Computed values

Within DFT (LDA), Ti4Al3 (P6/mmm) (+4.5% shear strain between [1-100] and [0001]) is found to have a density of states within about 0.2 eV of the Fermi energy of 0.621 states/eV per atom, a strain energy of 9.180 meV/atom and a τ of 4.187 GPa.

Within SevenNet-0+D3(BJ) (machine-learned potential), monoclinic In$_{2}$Ga$_{2}$Se$_{3}$Te (Cm) is found to have an E$_{form}$ of -0.47 eV/atom.

B1 MgSe was studied in DFT-r2SCAN (remark: without LO-TO splitting), where its highest phonon wavenumber at q = 0 (without LO–TO splitting) equals 184 cm-1.

Within DFT-r2SCAN, monoclinic Mg$_{2}$Zn$_{3}$CdSe$_{2}$Te$_{4}$ (C2) is found to have a hole effective mass (harmonic mean over directions) of 0.330 m0, a highest phonon frequency at q = 0 for the cell used in the calculation of 284.7 cm-1 and a mixing energy relative to MgZn$_{2}$SeTe$_{2}$ and MgCd$_{2}$SeTe$_{2}$ in the Imm2 structure of 6.155 meV/atom.

cubic Ta$_{3}$Mo$_{5}$ (Im$\bar{3}$m) was studied in revTPSS, where its density of states within about 0.2 eV of the Fermi energy equals 0.508 states/eV per atom.

Within DFT-r2SCAN, MgSnO3 (P21/m) is found to have a computed direct gap E$_{g}$,dir of 2.308 eV.

cubic VPt (Pm$\bar{3}$m) (keeping the VRu lattice) was studied in DFT-PBEsol, where its net spin moment equals 0.64 Bohr magnetons per atom.

Within DFT-r2SCAN, rhombohedral YAl$_{2}$CNO (R$\bar{3}$m) (remark: without LO-TO splitting) is found to have a highest phonon wavenumber at q = 0 (without LO–TO splitting) of 785 cm-1.

MoP (P-6m2) was studied in r2SCAN+rVV10, where its density of states within about 0.4 eV of the Fermi energy equals 0.385 states/eV per atom.

NiAl2 (P-62m) was studied in AM05, where its E$_{form}$ equals -0.44 eV/atom.

Within DFT-r2SCAN, tetragonal Zr$_{6}$IrPd (I4/mmm) is found to have an intrinsic resistivity at 300 K of 58.0 μΩ cm.

As measured, unstrained AuSn (B8_1, P63/mmc) has a band gap of 0 eV (a metal, no gap). Within DFT-HSE06, NiAs-type AuSn (ε$_{biax}$ = +1.2% in the (0001) plane) is found to have a computed bandgap of 0.00 eV.

Within DFT-PBEsol, orthorhombic Co$_{2}$RhNi$_{3}$Mg$_{6}$ (Immm) (ε$_{biax}$ = +1% in the (001) plane) is found to have a volume of 13.8 A^3/atom.

Within DFT-r2SCAN, orthorhombic YNiAg (Cmcm) (keeping the YPtAg lattice) is found to have a density of states within about 0.2 eV of the Fermi energy of 0.648 states/eV per atom, an intraband plasma frequency ω$_{p}$ (isotropic average) of 3.849 eV and a product of resistivity and electron mean free path, averaged over directions of 16.69 10⁻¹⁶ Ω m².

Within DFT-PBEsol, rhombohedral K$_{2}$AuH (R$\bar{3}$m) is found to have a wavenumber of the lowest-lying optical phonon at the Brillouin zone centre (negative if imaginary) of 77.48 cm-1, a ⟨ε$_{∞}$⟩ of 4.294 and a direction-averaged n(0) of 2.072.

Within DFT-r2SCAN, Na2MnGeS4 (I-4) is found to have a volume of 23.6 A^3/atom.

CaSn2Sb (P4/mmm) was studied in DFT-HSE06, where its wavenumber of the lowest-lying optical phonon at the Brillouin zone centre (negative if imaginary) equals 32.34 cm-1.

cubic SbRh$_{3}$ (Pm$\bar{3}$m) (ε$_{biax}$ = -1.2% in the (001) plane) was studied in PET-OMat-S (machine-learned potential), where its strain energy equals 4.802 meV/atom and its average in-plane stress (σ$_{xx}$ + σ$_{yy}$)/2 (tensile > 0) equals -4.222 GPa.

Zr2TaNbGe2 (Immm) was studied in r2SCAN+SOC, where its computed bandgap equals 0.00 eV.

Within DFT-HSE06, tetragonal CeFeGe$_{3}$ (I4mm) (+2% strain applied along the [001] axis) is found to have a density of states within about 0.2 eV of the Fermi energy of 0.398 states/eV per atom, a strain energy of 3.499 meV/atom and an axial stress under uniaxial loading (tensile positive) of 3.145 GPa.

Within PET-MAD-S 1.6 (machine-learned potential), rhombohedral In$_{3}$Al$_{5}$P$_{6}$Sb$_{2}$ (R3m) is found to have a wavenumber of the lowest-lying optical phonon at the Brillouin zone centre (negative if imaginary) of 28.24 cm-1, an average κ$_{L}$ at room temperature of 15.31 W m⁻¹ K⁻¹, a κ$_{L}$ perpendicular to c at room temperature of 20.21 W m⁻¹ K⁻¹, a κ$_{L}$,c(300 K) of 5.500 W m⁻¹ K⁻¹ and an average lattice thermal conductivity of the isotopically pure crystal at room temperature of 15.37 W m⁻¹ K⁻¹.

Within r2SCAN0, tetragonal CaRuO$_{4}$ (I4$_{1}$/a) ((001) in-plane biaxial strain of +1%, no out-of-plane cell relaxation) is found to have a computed direct gap E$_{g}$,dir of 3.433 eV and a largest local spin magnetic moment μ$_{spin}$ of 1.189 μ_B.

Within r2SCAN+rVV10, La2ScAlO6 (R-3) is found to have an E$_{form}$ of -3.78 eV/atom.

rhombohedral Mg$_{2}$CdZn$_{2}$Te$_{5}$ (R3m) was studied in MS0, where its volume equals 31.8 A^3/atom.